First-principles data

Cu4In3Sn (Pmm2) by DFT-PBE => V/N 18 Å³/atom
Cd2 Te3 Zn1 (Pm) by DFT (LDA) => orientationally averaged effective hole mass (harmonic average) 0.138 m_0
Mo1 Sn2 (P6_222), (0001) face, film thickness 12.3 Å by HSEsol => calculated electronic band gap 0.0 eV
beta-gallium selenide, 2D form, 1 layer thick by r²SCAN+D3(BJ) => ionisation energy 6.1 eV; vs observed: GaSe (phase not stated): ionisation energy 5.4 eV
hexagonal tungsten trioxide (P6/mmm), (11-20) face, film thickness 5.0 Å by DFT-PBEsol => work function φ 5.7 eV; vs observed: WO3 (P21/c): work function 5.7 eV
Ge1 N2 O1 Si1 (P2_1), (100) face, film thickness 14.4 Å by PBE0@PBE => calculated lowest direct band-gap energy E_dir 5.297 eV
Hf2 S3 Se3 Zr1 (P3m1), Sb_{Se} (site 3 of 3), 1/12 substitution by DFT-PBE (remark: doubtful: the moment doesn't fit the electron count, so bands are partly filled on this k-mesh) => calculated HOMO-LUMO gap 0.000 eV
N1 Re3 (P-6m2), (11-20) face, film thickness 8.4 Å by PET-OMAD-S (machine-learned potential) => surface formation energy 3.7 J/m^2
Ge5 Ni8 Si3 (Pm), Cu_{Ge} (site 5 of 5), 1/10 substitution by DFT-r2SCAN => density of states N(E) averaged over approximately EF ± 0.4 eV 0.299 states/eV per atom
SiGe (Cm), (010) surface, 6.0 Å film, hydrogen-capped by DFT-PBE => ionisation energy 4.8 eV
Hf1 S8 Sn2 Ti1 (C2/m), Sb_{S} (next to 1 Hf and 2 Sn), 1/16 substitution by DFT-PBE => unit-cell parameter a 13.04 angstrom, length of lattice vector b 7.863 angstrom, lattice constant c 7.248 angstrom, average bond length at the dopant site (3 nearest neighbors) 2.532 angstrom, relative change in volume per atom 8.317 %
In1 O3 Sc1 (R3c), (11-20) face, film thickness 8.0 Å by SCAN => EA 3.9 eV
Ge5 Sn1 (Imm2), (010) face, 18.5 Å film with H-terminated surfaces by PBE+D3(BJ) => EA 4.0 eV
Pb3 S2 Se1 (Imm2), (100) face, film thickness 8.6 Å by DFT-PBE => EA 3.6 eV
B1 lanthanum arsenide, V_{As}^{0}, 54 atoms/cell by DFT-PBEsol => density of states N(E) averaged over approximately EF ± 0.4 eV 0.219 states/eV per atom
Ge2 Te5 Y2 (P-3m1), Sn_{Ge}, 1/8 substitution by HSE06@PBE => calculated widest gap in the density of states around EF 1.330 eV, calculated HOMO-LUMO gap 1.330 eV
C1 Hf1 N1 Ti1 (Pm), Cl_{C} (site 3 of 4), with 25% chlorine by DFT-r2SCAN => density of states N(E) averaged over approximately EF ± 0.4 eV 0.354 states/eV per atom
rocksalt sodium bromide by DFT-r2SCAN => calculated electronic band gap 4.9 eV; vs observed: band gap 7.5 eV (NaCl structure)
Ge3 Si7 (Cm) by PET-MAD-S 1.6 (machine-learned potential) => bulk modulus B 82 GPa
N2 Nb1 V1 (P-6m2), (11-20) face, film thickness 8.6 Å by DFT-PBEsol => density of states N(E) averaged over approximately EF ± 0.2 eV 0.569 states/eV per atom
C1 N1 Ti2 (P4/mmm) by AM05 => density of states N(E) averaged over approximately EF ± 0.4 eV 0.298 states/eV per atom
Cr3 Ge2 (P-6m2), Si_{Ge} (3-fold site), 1/12 substitution by LAK => density of states N(E) averaged over approximately EF ± 0.4 eV 0.669 states/eV per atom
2H-silicon carbide, N_{C}, 1/24 substitution by BLYP (remark: doubtful) => net spin magnetisation per cell 0.007 μB, largest atomic spin magnetic moment 0.000 μB
Ga2 S1 Se1 (R3m), 2D form, 1 layer thick by revPBE+D3(BJ)+SOC => calculated lowest direct band-gap energy E_dir 2.298 eV
Fe2 O6 Ru1 Sc1 (R3), V_{O}^{0} (site 2 of 2), 40 atoms/cell by DFT-r2SCAN (remark: doubtful) => net spin magnetisation per cell 4 μB, largest atomic spin magnetic moment 3.682 μB
Bi3 Ga2 In1 (P3m1) by WC (remark: doubtful: it includes the strain energy of another functional's geometry) => E_f 0.1 eV per atom
As1 In4 P3 (R3m), Ga_{In} (site 4 of 4), 1/16 substitution by DFT-PBE => energy of substitution -0.1 eV
AlH3 (Pnnm), (100) surface, 8.1 Å film by PET-OMAD-S (machine-learned potential) => surface formation energy 0.7 J/m^2
chalcopyrite cadmium germanium arsenide, (110) face, film thickness 6.3 Å by DFT-PBEsol => surface formation energy 0.6 J/m^2
Cd1 S2 Zn1 (P3m1), O_{i}^{0}, relative to the pure elements, supercell of 36 atoms by DFT-PBEsol => energy of formation -0.3 eV
Ag2 Al1 Cu2 (R3m), (11-20) face, film thickness 7.0 Å by DFT-r2SCAN (remark: doubtful) => density of states N(E) averaged over approximately EF ± 0.2 eV 0.226 states/eV per atom
As4 Ga1 In3 (Cm), (010) face, film thickness 10.6 Å by DFT-PBEsol => surface formation energy 0.6 J/m^2